Computed values

A (001) slab of monoclinic germanium ditelluride in No. 15 (outermost layer Ge, subsurface Te and, on the other side, outermost layer Te, subsurface Te) was studied in r²SCAN+rVV10, where its surface energy averaged over both terminations equals 0.39 J/m² and its mean tensile surface stress τ (in-plane average) equals 0.6 N/m.

A native aluminum interstitial in monoclinic GaAl2N3 in No. 8 was studied in r²SCAN with HSE06 band edges (remark: further charges may be stable), where its number of unpaired electrons in the +3 charge state equals 0.00, its number of unpaired electrons in the +1 charge state equals 0.00, its number of unpaired electrons in the 0 charge state equals 1 and its number of unpaired electrons in the -1 charge state equals 0.00.